- monoclinic EuI6U (0 1 0) (C2/c), outermost layer 2 I, subsurface EuUI4: r²SCAN+rVV10 mean of the two principal surface stresses (tension positive) -0.1 N/m
- cubic GaS8Ti4 (1 0 0) (F-43m), outermost layer 2 S, subsurface 2 S and 2 Ti: DFT (r2SCAN) mean of the two principal surface stresses (tension positive) 1.1 N/m
- YbPb (P4/mmm), (101) surface, ending in YbPb over YbPb: DFT (r2SCAN) mean of the two principal surface stresses (tension positive) 1.2 N/m
- La3Pd5Si (Imma), (011) surface, ending in half a plane of Pd over LaPd2: DFT (r2SCAN) mean of the two principal surface stresses (tension positive) 0.6 N/m
- triclinic In2S3Si (0 1 -1) (P-1), outermost layer In, subsurface InS: r²SCAN+rVV10 mean of the two principal surface stresses (tension positive) 0.0 N/m
- hexagonal Ba5O10Ru2 (0001) (P63/mmc), outermost layer half a plane of O, subsurface Ba: DFT (r2SCAN) mean of the two principal surface stresses (tension positive) 1.4 N/m
- cubic As3Ir (3 1 0) (Im-3), outermost layer half a plane of Ir, subsurface As: DFT (r2SCAN) mean of the two principal surface stresses (tension positive) -0.1 N/m
- rhombohedral P3Pd7 (10-11) (R-3), outermost layer Pd, subsurface P: DFT (r2SCAN) mean of the two principal surface stresses (tension positive) 0.8 N/m